compound	space group	system	method	remark	result
MgSn2Bi2	Cmc21	-	r2SCAN+rVV10	-	modulus of rigidity 11 GPa; modulus of elasticity in tension 30 GPa
BiSb2Te3	P-3m1	-	HSE	-	density 6.81 g/cm³; formation energy ΔE_cp relative to the most competing phases 10 meV/atom
BaSnS3	Pnma	temperature: 300	Boltzmann equation in PET-MAD, on a structure that the potential relaxed and DFT didn't	-	off-diagonal share of the lattice thermal conductivity at room temperature in an MLIP-based BTE calculation 6.64 %; MLIP-BTE ratio of four-phonon to total scattering for heat-conducting modes at room temperature 5.2 %; phonon mean free path at 50% cumulative lattice thermal conductivity at room temperature (BTE, machine-learning potential) 28.1 nm; 300 K lattice thermal conductivity (LTC) along a from the Peierls–Boltzmann equation using a machine-learned potential 2.03 W m-1 K-1; lattice thermal conductivity along the b axis at room temperature from the Boltzmann transport equation with a machine-learning potential 3.54 W m-1 K-1; κ_ph ∥ c (300 K, BTE, ML potential) 2.19 W m-1 K-1
CuSb	P63/mmc	-	Eliashberg theory (on r2SCAN's linear response, with PBEsol's spin-orbit correction)	-	Sommerfeld coefficient γ (r2SCAN, SOC-corrected where applicable) 3.43 mJ/(mol K²); anisotropic Eliashberg Tc with the r2SCAN functional (incl. SOC correction, if any) 2.4 K; electron-phonon coupling strength 0.65; superconducting transition temperature from isotropic Eliashberg theory 2.2 K; relative width of the superconducting gap distribution on the Fermi surface in r2SCAN, with any spin-orbit coupling correction 48 %; r2SCAN London penetration depth λ_L in the clean limit, including any SOC correction 35 nm
Hf3Zr9O4	R32	-	r²SCAN	-	density 8.31 g/cm³; formation energy ΔE_cp relative to the most competing phases 2 meV/atom; energy of cohesion 6.62 eV atom⁻¹; density of states at the Fermi energy 0.35 per eV per atom
lanthanum scandium selenide LaSc3Se6	P2_1/m	-	Boltzmann equation in r2SCAN	-	directionally averaged lattice thermal conductivity κ_L at room temperature from the r2SCAN phonon BTE 2.04 W m-1 K-1; lattice contribution to the thermal conductivity along the least conducting axis at room temperature, calculated by solving the BTE with the r²SCAN functional 1.23 W m-1 K-1; κ_L,max/κ_L,min at room temperature (r2SCAN, BTE) 2.43; mean ratio of phonon line width to phonon frequency at room temperature (DFT-BTE, r2SCAN) 1.86 %; fractional contribution of intermode tunnelling to κ_ph at room temperature from the phonon Boltzmann equation in r2SCAN 13.09 %
dilead trioxide	P2_1/c	-	r²SCAN	-	lattice thermal conductivity along the most conductive direction at room temperature (BTE, r2SCAN) 2.16 W m-1 K-1
cadmium beryllium sulfide CdBe3S4	R3m	-	HSE	-	E_form -1.0 eV atom⁻¹
Sc3In5	Cmmm	(221) surface	r²SCAN	-	electron work function 4.0 eV
Ba3ThTe7	Imm2	-	phonons at Γ and the response to a field (r2SCAN+rVV10)	-	ε_static as supplied to AMSET 14.0; effective polar phonon frequency in energy units 15 meV
magnesium rhodium phosphide MgRhP	P-62m	(21-31) surface	r²SCAN	-	specific surface energy 1.2 J/m^2
erbium cadmium sulfide Er4CdS7	Cm	(001) surface	r2SCAN+rVV10	may be polar	specific surface energy 0.8 J/m^2
Al5As3S3	Cm	-	HSEsol	-	mean atomic volume 22 A^3/atom
hafnium zinc nitride Hf4ZnN2	Cmcm	-	r²SCAN	-	λ⟨ω²⟩ (r2SCAN) 265 meV²; r2SCAN logarithmically averaged phonon energy ħω_log 19.8 meV
intermetallic Mg2NiIn8	P4/mmm	-	r2SCAN, at 300 K with vibrations	-	equilibrium volume at room temperature (r2SCAN + phonons) 23.40 A^3/atom
intermetallic Mn3Ru	Fm-3m	-	r²SCAN	-	modulus of rigidity 50 GPa; modulus of elasticity in tension 132 GPa